- ordered CdGa<sub>4</sub>P<sub>4</sub>Se<sub>0.5</sub>S<sub>0.5</sub> [No. 6]: SevenNet-l3i5+D3(BJ) (machine-learned potential) volume 21.3 Å³ per atom
- Ca<sub>3</sub>NTe [No. 166], Br replacing Te (Br<sub>Te</sub>), on 1 of 7 sublattice sites: DFT-r2SCAN lattice constant a 6.906 Å, lattice constant c 8.451 Å, change in volume per atom 1.506 %
- AlCu<sub>3</sub>Ti<sub>2</sub> [No. 65], (0 1 0) surface, 19.0 Å thick layer: DFT-PBEsol magnetic moment 0.19 μB per atom
- Au<sub>3</sub>Ca<sub>2</sub>Sr [No. 123], (1 0 1) surface, 13.8 Å thick layer: DFT (LDA) (remark: doubtful: it includes the strain energy of another functional's geometry) surface energy 0.95 J/m²
- B<sub>2</sub>Eu<sub>3</sub>O<sub>6</sub> [No. 167], Be replacing B (Be<sub>B</sub>), on 1 of 8 sublattice sites: DFT-PBEsol net spin moment of the cell 83 μB, largest spin moment on one atom 6.683 μB
- ordered AgGaS<sub>0.5</sub>Te<sub>1.5</sub> [No. 5], P replacing Te (P<sub>Te</sub>) (site 1 of 2), on 1 of 12 sublattice sites: r2SCAN+D4 theoretical widest gap near the Fermi level 0.740 eV, theoretical gap between filled and empty levels 0.080 eV
- C<sub>3</sub>Hf<sub>4</sub>S [No. 166], neutral Hf vacancy (V<sub>Hf</sub>) (3-fold site), 32-site supercell: DFT-r2SCAN mean outward shift of the defect site's first shell of neighbours 0.104 Å, largest shift of a host atom 0.104 Å
- RbTe [No. 55], neutral Te vacancy (V<sub>Te</sub>), 32-atom supercell, Te-rich conditions: PET-OMat-S (machine-learned potential) formation energy 0.77 eV
- AuC<sub>2</sub>Mn<sub>4</sub>Si [No. 187], neutral antisite Si on the Mn sublattice (Si<sub>Mn</sub>) (site 1 of 2), 32-atom supercell, elemental reference states: DFT-HSE06 (remark: doubtful: it includes the strain energy of another functional's geometry) formation energy 1.35 eV
- Lu2ScAlO6 [R3], neutral Lu vacancy (site 1 of 2), 40-atom cell, from the pure elements: DFT (LDA) (remark: doubtful: it includes the strain energy of another functional's geometry) formation energy 13.90 eV
- Cl<sub>2</sub>F<sub>2</sub>La<sub>2</sub>Se [No. 166], two-dimensional crystal, 2 layers thick: r2SCAN+D3(BJ) electron effective mass 0.81 electron masses
- BPt<sub>2</sub> [No. 70], (0 1 0) surface, 4.3 Å thick layer: DFT-HSE06 (remark: doubtful) density of states within about 0.2 eV of the Fermi level 0.458 states/eV per atom
- MoNbTa<sub>2</sub>Te<sub>8</sub> [No. 44]: DFT (LDA) density of states within about 0.4 eV of the Fermi level 0.666 states/eV per atom
- Fr<sub>2</sub>Se, film with its surfaces parallel to the (110) planes, thickness ≈ 15 Å, K substituted for the outermost Fr: DFT-r2SCAN ionization energy 3.74 eV
- O<sub>4</sub>TiZn<sub>2</sub> [No. 95]: DD-r2SCANH theoretical widest gap near the Fermi level 4.910 eV, theoretical gap between filled and empty levels 4.910 eV; vs lab value: O4TiZn2 (cubic inverse spinel, Fd-3m): optical gap = 3.44 eV (direct Tauc plot, phase assigned within multiphase powder, diffuse reflectance Tauc plot)
- Al<sub>3</sub>AuRu<sub>2</sub>, film with its surfaces parallel to the (110) planes, around 11 Å in thickness, indices relative to the ordered structure's axes: DFT-r2SCAN work function 4.79 eV
- HfSc<sub>5</sub>Zn<sub>6</sub> [No. 65], (0 1 0) surface, 14.0 Å thick layer: mBEEF (remark: doubtful: it includes the strain energy of another functional's geometry) surface energy 1.40 J/m²
- PdPt<sub>2</sub>Si<sub>4</sub> [No. 166], Ag replacing Pt (Ag<sub>Pt</sub>), on 1 of 8 sublattice sites: N12 density of states within about 0.4 eV of the Fermi level 0.331 states/eV per atom
- Ca3Zn2Ge4 [C2/m], (010) surface, 4.2 Å film: r2SCAN+D3(BJ) surface energy 1.11 J/m²
- FeGaNi<sub>6</sub> [No. 123], neutral Ga vacancy (V<sub>Ga</sub>), 32-atom supercell, elemental reference states: DFT-PBEsol formation energy 3.02 eV
- CCo<sub>2</sub>RuSc [No. 123]: MACE-MPA-0 (machine-learned potential) bulk modulus 176 GPa
- Cu<sub>2</sub>NiRh [No. 119], (1 0 0) surface, 7.3 Å thick layer: DFT-r2SCAN magnetic moment 0.38 μB per atom
- TiTaPt2Al4 [Pmm2]: PBEsol+DMFT largest lasting moment of a d shell in the paramagnet 0.249 μB, largest instantaneous moment of a d shell 1.612 μB, mass enhancement of the quasiparticles 1.100
- Hf<sub>6</sub>N<sub>7</sub>Ti [No. 148], neutral N self-interstitial (N<sub>i</sub>), 28-site supercell: DFT-r2SCAN density of states within about 0.4 eV of the Fermi level 0.277 states/eV per atom
- CuPtSb [Cmce], (001) surface, 12.9 Å film: DFT-PBEsol surface energy 1.46 J/m²
- ordered In<sub>0.5</sub>Al<sub>0.5</sub>P [No. 25], neutral O at an interstitial site (O<sub>i</sub>), 24-atom supercell, elemental reference states: DFT-PBEsol formation energy -2.10 eV
- Ba4PoI4 [C2/m], (001) surface, 10.4 Å film: DFT-r2SCAN work function 2.30 eV
- GaLa<sub>2</sub>Pt [No. 11]: PET-MAD-S 1.6 (machine-learned potential) formation energy -0.93 eV per atom
- ordered K<sub>2.5</sub>Li<sub>0.5</sub>Sb [No. 166], (10-10) surface, 5.1 Å thick layer: DFT-PBEsol electron affinity 1.76 eV
- CuSnTi<sub>2</sub> [No. 123], neutral Sn vacancy (V<sub>Sn</sub>), 32-atom supercell, elemental reference states: SOGGA11 (remark: doubtful: it includes the strain energy of another functional's geometry) formation energy 2.64 eV
- Co<sub>4</sub>Ge<sub>2</sub>Hf<sub>3</sub>Si<sub>2</sub> [No. 12], Y replacing Hf (Y<sub>Hf</sub>) (6-fold site), on 1 of 9 sublattice sites: DFT-HSE06 density of states within about 0.4 eV of the Fermi level 0.357 states/eV per atom
- Pt<sub>2</sub>ScSi<sub>2</sub> [No. 129], (1 0 0) surface, 9.7 Å thick layer: DFT-HSE06 density of states within about 0.2 eV of the Fermi level 0.433 states/eV per atom